Computed values

compound; functional; shortest Br–Zr bond length between adsorbate and surface [Å]; shortest bond between an Si atom of the adsorbate and an Si atom of the surface [Å]; longest intra-adsorbate Br-Si bond length [Å]
SiBr3 adsorbed on Si-terminated ZrSi2(021) (axes c < a < b); rev-vdW-DF2; 3.13; 2.31; 2.29